First-principles data

We ran DFT-HSE06 on MgZnO2 (Cm) (P3m1 order) (remark: doubtful: it includes the strain energy of another functional's geometry) and found that its energy relative to the Pm ordering is -0.904 meV per atom.

We ran DFT (LDA) on monoclinic Pb2SeTe (P2/m) (P4/mmm order) (remark: doubtful: it includes the strain energy of another functional's geometry) and found that its energy relative to the Pm ordering is 23.98 meV per atom.

When AlInGa2P3As (Imm2) is calculated with rSCAN (remark: doubtful: it includes the strain energy of another functional's geometry), the energy relative to the Pm ordering is -0.385 meV per atom.

When W3Mo5N8 (Pmm2) (Pmm2 order with 31% unlike pairs) is calculated with r2SCAN+SOC (remark: doubtful: it includes the strain energy of another functional's geometry), the energy relative to the Pm ordering is -49.10 meV per atom.

We ran DFT (LDA) on monoclinic Ge4SSe3 (Cm) (remark: doubtful: it includes the strain energy of another functional's geometry) and found that its energy relative to the Pm ordering is -0.452 meV per atom.

We ran DFT-PBEsol on triclinic TaSbO5 (P1) (P1 order with 67% unlike pairs) and found that its energy relative to the Pm ordering is -14.58 meV per atom.

When GaAlN2 (Pmn21) is calculated with DFT (LDA), the energy relative to the Pm ordering is -0.278 meV per atom.

We ran r2SCAN0 on InAlAsSb (Ima2) (Cm order) (remark: doubtful: it includes the strain energy of another functional's geometry) and found that its energy relative to the Pm ordering is -1.996 meV per atom.

We ran SevenNet-0 (machine-learned potential) on monoclinic Pt2SSe3 (C2/m) (remark: doubtful: it includes the strain energy of another functional's geometry) and found that its energy relative to the Pm ordering is -7.076 meV per atom.

When triclinic MgZn3O4 (P1) (Cm order with 42% unlike pairs) is calculated with rigid-ion Morse (force field), the energy relative to the Pm ordering is 0.291 meV per atom.

We ran rVV10 on monoclinic Sn4SSe3 (Cc) (remark: doubtful: the k-mesh, or the interpolation on it, may be too coarse) and found that its energy relative to the Pm ordering is -0.386 meV per atom.

We ran DFT (LDA) on orthorhombic Zr2CN (Pnnm) (remark: doubtful: it includes the strain energy of another functional's geometry) and found that its energy relative to the Pm ordering is 6.863 meV per atom.